Computed values

crystal; case; functional; remark; binding energy against the free atom (positive if bound) [eV]
single Mo adatom on Si(111), with one CH3 on each top Si atom; unreacted with the surface; r2SCAN+rVV10; "this method missed its lab check; an atom lies within the surface"; 1.86